DFT results

monoclinic MgCu$_2$SiSSe$_3$ in No. 8 (-1.6% biaxial strain parallel to (001)) was studied in DD-r2SCANH, where its theoretical smallest direct gap equals 2.512 eV.

Within PBEsol, cubic MoPtPdCu in No. 216 is found to have a volume of 14.3 Å³/atom.

Within PBEsol, orthorhombic Ag$_2$CuPS$_4$ in No. 39 is found to have a volume of 19.2 Å³/atom.

tetragonal TaFeGa$_5$ in No. 123 was studied in SOGGA, where its formation energy equals -0.19 eV/atom.

Within PBEsol, tetragonal Hf$_2$ZrTiO$_8$ in No. 111 (-0.5% biaxial strain parallel to (001)) (remark: doubtful) is found to have a hole mass (harmonic mean over directions) of 2.308 m_e.

triclinic C$_{10}$H$_8$Br$_2$I$_2$N$_2$Pd in No. 2 was studied in LDA (remark: doubtful), where its hole mass (harmonic mean over directions) equals 5.168 m_e.

Within HSE06, trigonal CoCu in No. 164 is found to have an elastic constant C44 of -77.81 GPa and a largest spin moment on one atom of 2.120 μB.

Sb4Te3 in R-3m (-2.25% biaxial strain in the (0001) plane) was studied in r2SCAN+D3(BJ), where its energy relative to the unstrained cell equals 7.971 meV/atom and its mean in-plane stress, positive in tension equals -1.732 GPa.

orthorhombic Ge$_2$N$_2$O in No. 44 (+2% biaxial strain parallel to (100), zero out-of-plane strain) was studied in PBEsol (remark: without LO-TO splitting), where its highest zone-center phonon equals 868 cm-1.

cubic MgTaRu$_2$ in No. 225 was studied in LDA, where its density of states within about 0.2 eV of the Fermi level equals 0.708 states/eV per atom and its mean Fermi velocity equals 4.265 10⁵ m/s.

Within PBEsol, CuBSeS in P-4 is found to have a formation energy of -0.27 eV/atom.

Within HSE06, Zn2TiO4 in P4322 (+0.75% biaxial strain in the (001) plane) is found to have a theoretical smallest direct gap of 4.252 eV, an energy relative to the unstrained cell of 0.646 meV/atom and a mean in-plane stress, positive in tension of 1.514 GPa. In experiments on unstrained Zn2TiO4 (cubic inverse spinel, Fd-3m), the optical gap is 3.44 eV (direct Tauc plot, phase assigned within multiphase powder, diffuse reflectance Tauc plot).

trigonal HfPt$_2$SSe$_5$ in No. 156 was studied in r2SCAN-L, where its theoretical band gap equals 0.41 eV.

triclinic C$_6$H$_4$ClNO$_2$ in No. 1 (P = 4 GPa) was studied in HSE06+D3(BJ), where its theoretical smallest direct gap equals 4.226 eV.

Within TPSS, rhombohedral Sc$_2$InGaO$_6$ in No. 148 (R$\bar{3}$-ordered, unlike-pair fraction 33%) (remark: doubtful: it includes the strain energy of another functional's geometry) is found to have a formation energy of -2.61 eV/atom.

Al2Ti2O7 in C2/c (+1.5% uniaxial strain along [001]) was studied in r2SCAN+rVV10, where its theoretical band gap equals 4.12 eV.